DFT results

At the SOGGA level, YNbO4 (P2/c) (+2.4% uniaxial strain along [100]) shows an E_strain of 4.883 meV/atom and a tension-positive uniaxial stress of 5.684 GPa.